First-principles data

With r²SCAN, we obtain for Cs₂TiO₂S (Cmcm) a nearest-neighbour bond length d(Ti–O) of 1.94 Å, a nearest-neighbour bond length d(Ti–S) of 2.30 Å and a nearest-neighbour bond length d(Cs–O) of 3.17 Å.
With r²SCAN, we obtain for La₆Rh₂IrN (lanthanum rhodium iridium nitride) (R3) a nearest-neighbour bond length d(La–N) of 2.58 Å, a nearest-neighbour bond length d(La–Rh) of 2.86 Å and a nearest-neighbour bond length d(La–Ir) of 2.88 Å.
With r2SCAN+rVV10, we obtain for Tl₃Sc₂InSe₆ (thallium scandium indium selenide) (C2/m) a nearest-neighbour bond length d(Sc–Se) of 2.73 Å, a nearest-neighbour bond length d(In–Se) of 2.77 Å and a nearest-neighbour bond length d(Tl–Se) of 3.24 Å.
With r²SCAN, we obtain for SrCo₁₂B₆ (strontium cobalt boride) (R3̄m) a nearest-neighbour bond length d(Co–B) of 2.03 Å and a nearest-neighbour bond length d(Sr–B) of 3.06 Å.
With r²SCAN, we obtain for Rb₂BiTeO₆ (R3̄m) a nearest-neighbour bond length d(Te–O) of 1.94 Å, a nearest-neighbour bond length d(Bi–O) of 2.19 Å and a nearest-neighbour bond length d(Rb–O) of 2.86 Å.
Calculations on Ba₂Ga(OH)₇ (C2/c) with r²SCAN yield a nearest-neighbour bond length d(O–H) of 0.96 Å, a nearest-neighbour bond length d(Ga–O) of 1.93 Å and a nearest-neighbour bond length d(Ba–O) of 2.65 Å.
Calculations on CsIn₂NpI₆ (cesium indium neptunium iodide) (R3) with r2SCAN+rVV10 yield a nearest-neighbour bond length d(Np–I) of 3.10 Å, a nearest-neighbour bond length d(In–I) of 3.35 Å and a nearest-neighbour bond length d(Cs–I) of 3.74 Å.
With r²SCAN, we obtain for Hf₃MnNi₁₂ intermetallic (P4/mmm) a nearest-neighbour bond length d(Mn–Ni) of 2.51 Å, a minimum Ni–Ni interatomic distance of 2.51 Å and a nearest-neighbour bond length d(Hf–Ni) of 2.59 Å.
Calculations on La₆IrIn₃ intermetallic (Pnnm) with r²SCAN yield a nearest-neighbour bond length d(La–Ir) of 2.78 Å and a nearest-neighbour bond length d(La–In) of 3.13 Å.
With r²SCAN, we obtain for Ca₃Au₄P₂ (calcium gold phosphide) (C2/m) a nearest-neighbour bond length d(Au–P) of 2.44 Å, a nearest-neighbour bond length d(Ca–Au) of 3.09 Å and a nearest-neighbour bond length d(Ca–P) of 3.09 Å.
With r²SCAN, we obtain for Co₂PdPtGe₂ (cobalt palladium platinum germanide) (P4mm) a nearest-neighbour bond length d(Co–Ge) of 2.39 Å, a nearest-neighbour bond length d(Pd–Ge) of 2.44 Å and a nearest-neighbour bond length d(Pt–Ge) of 2.47 Å.
Calculations on CaNiRh (Imma) with r²SCAN yield a minimum Ni–Ni interatomic distance of 2.52 Å, a nearest-neighbour bond length d(Ni–Rh) of 2.58 Å and a nearest-neighbour bond length d(Ca–Ni) of 2.99 Å.
Calculations on K₂CmF₇ (C2/c) with r²SCAN yield a shortest Cm–F bond length of 2.14 Å and a nearest-neighbour bond length d(K–F) of 2.65 Å.
With r²SCAN, we obtain for Ni₂Pt₉In intermetallic (P4/mmm) a nearest-neighbour bond length d(Ni–Pt) of 2.71 Å, a minimum Pt–Pt interatomic distance of 2.71 Å and a nearest-neighbour bond length d(Pt–In) of 2.76 Å.
Calculations on C₁₆H₁₃ClN₂O₃ (Cc) with r2SCAN+rVV10 yield a nearest-neighbour bond length d(C–Cl) of 1.73 Å.
Calculations on K2LiAsI6 (R-3) with r2SCAN+rVV10 yield a nearest-neighbour bond length d(As–I) of 2.87 Å, a nearest-neighbour bond length d(Li–I) of 2.97 Å and a nearest-neighbour bond length d(K–I) of 3.45 Å.
With r²SCAN, we obtain for Ca₃Mg₂Ag₆ intermetallic (Im3̄m) a nearest-neighbour bond length d(Mg–Ag) of 2.77 Å and a nearest-neighbour bond length d(Ca–Ag) of 3.19 Å.
With r2SCAN+rVV10, we obtain for Tl₂HgBe₂F₈ (thallium mercury beryllium fluoride) (R3̄m) a nearest-neighbour bond length d(Be–F) of 1.51 Å, a nearest-neighbour bond length d(Hg–F) of 2.36 Å and a nearest-neighbour bond length d(Tl–F) of 2.46 Å.
With r2SCAN+rVV10, we obtain for TlCr₂Te₄ (thallium chromium telluride) (R3̄m) a nearest-neighbour bond length d(Cr–Te) of 2.74 Å and a nearest-neighbour bond length d(Tl–Te) of 3.36 Å.
With r²SCAN, we obtain for Rh₅IrGa₆ intermetallic (Immm) a nearest-neighbour bond length d(Rh–Ga) of 2.59 Å and a nearest-neighbour bond length d(Ir–Ga) of 2.61 Å.
With r²SCAN, we obtain for Cs₃Au₂ intermetallic (Pnma) a nearest-neighbour bond length d(Cs–Au) of 3.60 Å.
With r²SCAN, we obtain for BaSc₂Pt₂ intermetallic (I4/mmm) a nearest-neighbour bond length d(Sc–Pt) of 2.73 Å and a nearest-neighbour bond length d(Ba–Pt) of 3.52 Å.
With r²SCAN, we obtain for Cu₁₃Si₂ (copper silicide) (P1̄) a nearest-neighbour bond length d(Cu–Si) of 2.46 Å and a minimum Cu–Cu interatomic distance of 2.48 Å.
Calculations on SrMg₃₀MnO₃₂ (strontium magnesium manganese oxide) (P4/mmm) with r2SCAN+U yield a nearest-neighbour bond length d(Mg–O) of 1.95 Å, a nearest-neighbour bond length d(Mn–O) of 2.15 Å and a nearest-neighbour bond length d(Sr–O) of 2.30 Å.
Calculations on PdAu₅Zn₂ intermetallic (Pbam) with r²SCAN yield a nearest-neighbour bond length d(Au–Zn) of 2.75 Å, a nearest-neighbour bond length d(Pd–Zn) of 2.76 Å and a minimum Au–Au interatomic distance of 2.83 Å.
Calculations on LiAgSe (lithium silver selenide) (Pmn2₁) with r²SCAN yield a nearest-neighbour bond length d(Li–Se) of 2.54 Å and a nearest-neighbour bond length d(Ag–Se) of 2.61 Å.
With r²SCAN, we obtain for La₆RuGe₂ (lanthanum ruthenium germanide) (P6̄2m) a nearest-neighbour bond length d(La–Ru) of 2.95 Å and a nearest-neighbour bond length d(La–Ge) of 3.17 Å.
Calculations on MgNi₂PdN (magnesium nickel palladium nitride) (P4/mmm) with r²SCAN yield a nearest-neighbour bond length d(Ni–N) of 1.86 Å, a nearest-neighbour bond length d(Mg–N) of 2.10 Å and a nearest-neighbour bond length d(Mg–Pd) of 2.63 Å.
Calculations on Rb₃Nd₂TbTe₆ (rubidium neodymium terbium telluride) (C2/m) with r2SCAN+rVV10 yield a nearest-neighbour bond length d(Tb–Te) of 3.12 Å, a nearest-neighbour bond length d(Nd–Te) of 3.18 Å and a nearest-neighbour bond length d(Rb–Te) of 3.61 Å.
With r²SCAN, we obtain for Ti₃Rh₅Pd intermetallic (P6₃/mcm) a nearest-neighbour bond length d(Ti–Rh) of 2.44 Å, a minimum Pd–Pd interatomic distance of 2.69 Å and a minimum Rh–Rh interatomic distance of 2.69 Å.
With r2SCAN+U, we obtain for MnNbO₄ (manganese niobium oxide) (P2/c) a nearest-neighbour bond length d(Mn–O) of 1.89 Å and a nearest-neighbour bond length d(Nb–O) of 1.92 Å.
Calculations on NbPd₄Pt intermetallic (Cmmm) with r²SCAN yield a nearest-neighbour bond length d(Nb–Pd) of 2.73 Å and a nearest-neighbour bond length d(Pd–Pt) of 2.74 Å.